MS2 run on α-gallium finished: electronic density of states near the Fermi level (within about 0.2 eV) = 0.217 states/eV per atom
DFT (PBEsol) run on WMo2Ge4Si2 in C2/m, monoclinic finished: electronic density of states near the Fermi level (within about 0.2 eV) = 0.173 states/eV per atom
WC run on cupric oxide in P42/mmc, tetragonal finished: electronic density of states near the Fermi level (within about 0.2 eV) = 0.544 states/eV per atom, Fermi velocity averaged over the Fermi surface = 3.021 10⁵ m/s
DFT-LDA run on ε-Ag3Sn in Pmmn, orthorhombic, (100)-oriented surface, film thickness 9.6 Å finished: electronic density of states near the Fermi level (within about 0.2 eV) = 0.237 states/eV per atom
DFT (PBE) run on TiCrO4 in Cmmm, (010) surface, 6.5 Å film finished: electronic density of states near the Fermi level (within about 0.2 eV) = 0.331 states/eV per atom, spin polarization near the Fermi level = 100 %, largest single-site spin moment (m_max) = 1.978 μ_B
optB86b-vdW run on PdSbTe in P213, cubic, (001)-oriented surface, film thickness 10.0 Å finished: electronic density of states near the Fermi level (within about 0.2 eV) = 0.429 states/eV per atom
DFT (PBE) run on HfNbN2 in P-6m2 finished: electronic density of states near the Fermi level (within about 0.2 eV) = 0.349 states/eV per atom, Fermi velocity averaged over the Fermi surface = 4.536 10⁵ m/s, modulus of rigidity (Hill average) = 163.7 GPa, E_VRH = 412.5 GPa, elastic tensor component C11 = 530.9 GPa, elastic tensor component C12 = 177.4 GPa
optB86b-vdW run on CoCuAl3 in P3m1, (11-20) surface, 4.0 Å film finished: electronic density of states near the Fermi level (within about 0.2 eV) = 0.791 states/eV per atom
optB86b-vdW run on Ti2TaAl3 in Pmmm, orthorhombic, (110)-oriented surface, film thickness 6.9 Å finished: electronic density of states near the Fermi level (within about 0.2 eV) = 1.022 states/eV per atom
DFT (PBE) run on NaHg2 in P6/mmm, hexagonal, (11-20)-oriented surface, film thickness 10.3 Å finished: electronic density of states near the Fermi level (within about 0.2 eV) = 0.392 states/eV per atom
DFT (PBE) run on gold, (111)-oriented surface, film thickness 4.7 Å finished: electronic density of states near the Fermi level (within about 0.2 eV) = 0.308 states/eV per atom
DFT (PBEsol) run on TiMoCoAu in P4mm, tetragonal, (110)-oriented surface, film thickness 4.5 Å finished: electronic density of states near the Fermi level (within about 0.2 eV) = 1.289 states/eV per atom